| formula | space group | system | theory | result |
|---|---|---|---|---|
| Sc8As3PSb4 | I4/mmm | - | r2SCAN+SOC | volume 22.8 Å³/atom |
| HgSn2Pb3Te6 | P-1 | bismuth substituting for tellurium (Bi_Te) (next to 3 Pb and 3 Sn), 1 in 18 | PBEsol | substitution energy 1.05 eV |